Lu₃Sb₂Te₃ (I4/mmm)
functional: r2SCAN+rVV10
formation enthalpy: -1.22 eV per atom

Al₂In₄S₉ (P6₃cm)
functional: r2SCAN+rVV10
K0: 57 GPa

AlRhRu₃TiZrSi (R3m)
functional: HSE06
total magnetic moment per atom: 0.00 μB/atom

BaCs₂GeCl₆ (Cm)
functional: r2SCAN
cell volume per atom: 34.2 Å3/atom